Q: What does harmonic transition-state theory on optB88-vdW//rev-vdW-DF2 give for N2H4* → 2 NH2* on NH-precovered Mo(110) (7.1 NH/nm²) (1.12 nm² cell) (remark: the same calculation in rev-vdW-DF2 missed its lab check on clean surfaces' barriers; the layer has a lower arrangement that the search missed; the search may have missed a lower arrangement of the layer; any barrier to entering the layer is left out)?
A: The base-10 logarithm of the reaction probability per incident gas molecule at 300 °C, if not blocked by the layer is 0.0.

Q: What does harmonic transition-state theory on rev-vdW-DF2 give for the reaction Ru(acac)2(CO)2* → Ru(acac)2(CO)* + CO* on Ru(0001) precovered with 1.3 acac per nm² (1.59 nm² cell, acac: acetylacetonate) (remark: this method missed its lab check on clean surfaces' barriers; any barrier to entering the layer is left out; may be too fast, as any rise to the separated fragments isn't counted)?
A: The base-10 logarithm of the reaction probability per incident gas molecule at 300 °C, if not blocked by the layer is 0.0.